Calculated properties

When a polycrystalline CsCl-type RhAl interconnect line with no liner (trench twice as deep as wide, 295 K, diffuse walls, grains as long as the conductor is wide) is calculated with r2SCAN + a Boltzmann-Landauer line model (remark: not checked against measurements; some of the line model's inputs missed their lab checks), the resistivity from phonon scattering is 4.09 μΩ cm, the resistivity added by wall scattering (10 nm wide trench) is 13.9 μΩ cm and the resistivity added by wall scattering (20 nm wide trench) is 7.32 μΩ cm.